LAK on r2SCAN geometries run on low-density a-InGaZnO4 (ρ = 5.53 g/cm³), O atom (neighbours Ga at 1.91 Å (which has 4 O), Zn at 1.99 Å (4 O), Zn at 1.99 Å (4 O), Zn at 2.07 Å (4 O); 2.94 Å from the defect) at an O vacancy (charge +1; the missing O was bonded to 1 In, 1 Ga and 1 Zn; nearest metals Ga at 1.7 Å, Zn at 1.9 Å, In at 2.3 Å, Ga at 2.8 Å and Ga at 3.3 Å) (remark: not checked against measurements; a learned potential made the glass; this form is never the stable one in HSE06) finished: oxygen-17 isotropic hyperfine coupling (HFC) = -42.8 MHz, smallest-magnitude principal value of the ¹⁷O hyperfine tensor = -32.5 MHz, ¹⁷O hyperfine tensor eigenvalue of second-largest magnitude = -32.7 MHz, oxygen-17 principal hyperfine parameter A of largest magnitude = -63.4 MHz
r2SCAN meta-GGA run on amorphous 3:1:2 indium-gallium-zinc oxide, O atom (neighbours Zn at 2.08 Å (which has 4 O), In at 2.17 Å (5 O), In at 2.25 Å (6 O), In at 2.27 Å (6 O); 2.4 Å from the defect) at interstitial H (charge 0; as H on metal; nearest metals In at 2.4 Å, Zn at 2.7 Å, Zn at 2.8 Å, Zn at 3.0 Å and In at 3.1 Å) (remark: a learned potential made the glass; the structure isn't a minimum in HSE06; this form is never the stable one in HSE06) finished: oxygen-17 isotropic hyperfine coupling (HFC) = -24.9 MHz, smallest-magnitude principal value of the ¹⁷O hyperfine tensor = -12.2 MHz, ¹⁷O hyperfine tensor eigenvalue of second-largest magnitude = -12.3 MHz, oxygen-17 principal hyperfine parameter A of largest magnitude = -50.2 MHz
HSE06 on r2SCAN geometries run on amorphous 3:1:1 indium-gallium-zinc oxide, O atom (neighbours Ga at 1.88 Å (which has 4 O), In at 2.15 Å (3 O), In at 2.24 Å (5 O), In at 2.52 Å (6 O); 3.09 Å from the defect) at an O vacancy (charge +1; the missing O was bonded to 2 In and 1 Zn; nearest metals In at 1.5 Å, In at 2.5 Å, Zn at 2.7 Å, Ga at 3.2 Å and In at 3.5 Å) (remark: not checked against measurements; a learned potential made the glass; this form is never the stable one in HSE06) finished: oxygen-17 isotropic hyperfine coupling (HFC) = -50.7 MHz, smallest-magnitude principal value of the ¹⁷O hyperfine tensor = -38.9 MHz, ¹⁷O hyperfine tensor eigenvalue of second-largest magnitude = -39.1 MHz, oxygen-17 principal hyperfine parameter A of largest magnitude = -74.2 MHz
r2SCAN meta-GGA run on amorphous Ga-Zn oxide (Ga:Zn = 1:5), O atom (neighbours Ga at 1.84 Å (which has 3 O), Zn at 1.92 Å (4 O), Zn at 1.96 Å (4 O); 2.9 Å from the defect) at an O vacancy (charge +1; the missing O was bonded to 1 Ga and 2 Zn; nearest metals Ga at 1.8 Å, Zn at 1.9 Å, Zn at 2.6 Å, Zn at 2.8 Å and Zn at 2.9 Å) (remark: not checked against measurements; a learned potential made the glass; this form is never the stable one in HSE06) finished: oxygen-17 isotropic hyperfine coupling (HFC) = -45.3 MHz, smallest-magnitude principal value of the ¹⁷O hyperfine tensor = -33.3 MHz, ¹⁷O hyperfine tensor eigenvalue of second-largest magnitude = -33.6 MHz, oxygen-17 principal hyperfine parameter A of largest magnitude = -69.1 MHz
LAK on r2SCAN geometries run on indium zinc oxide (amorphous, 1 In per 2 Zn), O atom (neighbours Zn at 1.89 Å (which has 2 O), Zn at 1.99 Å (4 O), Zn at 2.06 Å (4 O), In at 2.11 Å (5 O); 2.77 Å from the defect) at an O vacancy holding one H (charge 0; as H on metal; the missing O was bonded to 1 In and 3 Zn; nearest metals Zn at 2.0 Å, Zn at 2.2 Å, Zn at 2.3 Å, In at 2.4 Å and Zn at 2.7 Å) (remark: not checked against measurements; a learned potential made the glass; it may ionize in a larger cell; this form is never the stable one in HSE06) finished: oxygen-17 isotropic hyperfine coupling (HFC) = -68.7 MHz, smallest-magnitude principal value of the ¹⁷O hyperfine tensor = -54.5 MHz, ¹⁷O hyperfine tensor eigenvalue of second-largest magnitude = -55.0 MHz, oxygen-17 principal hyperfine parameter A of largest magnitude = -96.6 MHz
LAK on r2SCAN geometries run on indium zinc oxide (amorphous, 1 In per 1 Zn), O atom (neighbours In at 2.10 Å (which has 6 O), In at 2.12 Å (4 O), In at 2.18 Å (6 O); 3.3 Å from the defect) at an O vacancy (charge +1; the missing O was bonded to 2 In and 2 Zn; nearest metals Zn at 1.9 Å, In at 2.0 Å, In at 2.1 Å, Zn at 2.3 Å and Zn at 3.1 Å) (remark: not checked against measurements; a learned potential made the glass; it may ionize in a larger cell; this form is never the stable one in HSE06) finished: oxygen-17 isotropic hyperfine coupling (HFC) = -35.5 MHz, smallest-magnitude principal value of the ¹⁷O hyperfine tensor = -26.1 MHz, ¹⁷O hyperfine tensor eigenvalue of second-largest magnitude = -26.2 MHz, oxygen-17 principal hyperfine parameter A of largest magnitude = -54.3 MHz
r2SCAN meta-GGA run on amorphous Ga-Zn oxide (Ga:Zn = 1:1), O atom (neighbours Ga at 1.90 Å (which has 3 O), Zn at 1.96 Å (4 O), Zn at 1.97 Å (4 O), Zn at 2.13 Å (3 O); 2.84 Å from the defect) at an O vacancy holding one H (charge 0; as H on metal; the missing O was bonded to 2 Ga and 2 Zn; nearest metals Ga at 1.6 Å, Ga at 1.7 Å, Zn at 2.1 Å, Zn at 2.4 Å and Zn at 2.9 Å) (remark: not checked against measurements; a learned potential made the glass; this form is never the stable one in HSE06) finished: oxygen-17 isotropic hyperfine coupling (HFC) = -111 MHz, smallest-magnitude principal value of the ¹⁷O hyperfine tensor = -97.0 MHz, ¹⁷O hyperfine tensor eigenvalue of second-largest magnitude = -97.0 MHz, oxygen-17 principal hyperfine parameter A of largest magnitude = -139 MHz
r2SCAN meta-GGA run on amorphous 1:1:2 indium-gallium-zinc oxide, O atom (neighbours Zn at 1.97 Å (which has 3 O), Zn at 2.03 Å (4 O), In at 2.17 Å (5 O), In at 2.43 Å (4 O); 3.01 Å from the defect) at an O vacancy (charge +1; the missing O was bonded to 1 In and 2 Zn; nearest metals Zn at 1.9 Å, In at 2.0 Å, Zn at 2.4 Å, Zn at 2.8 Å and In at 3.4 Å) (remark: not checked against measurements; a learned potential made the glass; this form is never the stable one in HSE06) finished: oxygen-17 isotropic hyperfine coupling (HFC) = -75.0 MHz, smallest-magnitude principal value of the ¹⁷O hyperfine tensor = -62.0 MHz, ¹⁷O hyperfine tensor eigenvalue of second-largest magnitude = -63.0 MHz, oxygen-17 principal hyperfine parameter A of largest magnitude = -99.0 MHz
r2SCAN meta-GGA run on indium gallium oxide (amorphous, 1 In per 1 Ga), O atom (neighbours Ga at 1.86 Å (which has 4 O), In at 2.15 Å (5 O), In at 2.18 Å (4 O); 3.04 Å from the defect) at an O vacancy (charge +1; the missing O was bonded to 2 In and 1 Ga; nearest metals Ga at 1.7 Å, In at 1.9 Å, In at 2.7 Å, Ga at 3.1 Å and Ga at 3.2 Å) (remark: not checked against measurements; a learned potential made the glass; this form is never the stable one in HSE06) finished: oxygen-17 isotropic hyperfine coupling (HFC) = -67.0 MHz, smallest-magnitude principal value of the ¹⁷O hyperfine tensor = -50.0 MHz, ¹⁷O hyperfine tensor eigenvalue of second-largest magnitude = -50.0 MHz, oxygen-17 principal hyperfine parameter A of largest magnitude = -101 MHz
LAK on r2SCAN geometries run on amorphous 1:3:6 indium-gallium-zinc oxide, O atom (neighbours Zn at 1.88 Å (which has 4 O), Zn at 1.91 Å (4 O), In at 2.13 Å (5 O); 2.81 Å from the defect) at an O vacancy (charge +1; the missing O was bonded to 1 Ga and 3 Zn; nearest metals Zn at 1.8 Å, Zn at 2.1 Å, Zn at 2.3 Å, Ga at 2.7 Å and Zn at 2.9 Å) (remark: not checked against measurements; a learned potential made the glass; this form is never the stable one in HSE06) finished: oxygen-17 isotropic hyperfine coupling (HFC) = -53.4 MHz, smallest-magnitude principal value of the ¹⁷O hyperfine tensor = -44.1 MHz, ¹⁷O hyperfine tensor eigenvalue of second-largest magnitude = -44.2 MHz, oxygen-17 principal hyperfine parameter A of largest magnitude = -71.8 MHz
r2SCAN meta-GGA run on indium zinc oxide (amorphous, 2 In per 1 Zn), O atom (neighbours Zn at 1.93 Å (which has 4 O), Zn at 2.01 Å (4 O), In at 2.19 Å (6 O), In at 2.34 Å (6 O); 2.45 Å from the defect) at interstitial H (charge 0; as H on metal; nearest metals Zn at 1.7 Å, Zn at 2.4 Å, In at 2.8 Å, In at 3.1 Å and Zn at 3.2 Å) (remark: a learned potential made the glass; the structure isn't a minimum in HSE06; this form is never the stable one in HSE06) finished: oxygen-17 isotropic hyperfine coupling (HFC) = -37.2 MHz, smallest-magnitude principal value of the ¹⁷O hyperfine tensor = -23.5 MHz, ¹⁷O hyperfine tensor eigenvalue of second-largest magnitude = -23.8 MHz, oxygen-17 principal hyperfine parameter A of largest magnitude = -64.3 MHz
LAK on r2SCAN geometries run on amorphous 10:1:1 indium-gallium-zinc oxide, O atom (neighbours In at 2.05 Å (which has 3 O), In at 2.07 Å (5 O), In at 2.08 Å (5 O); 2.78 Å from the defect) at an O vacancy (charge +1; the missing O was bonded to 3 In; nearest metals In at 1.7 Å, In at 2.2 Å, In at 2.3 Å, In at 3.2 Å and In at 3.6 Å) (remark: not checked against measurements; a learned potential made the glass; this form is never the stable one in HSE06) finished: oxygen-17 isotropic hyperfine coupling (HFC) = -39.8 MHz, smallest-magnitude principal value of the ¹⁷O hyperfine tensor = -29.0 MHz, ¹⁷O hyperfine tensor eigenvalue of second-largest magnitude = -29.2 MHz, oxygen-17 principal hyperfine parameter A of largest magnitude = -61.2 MHz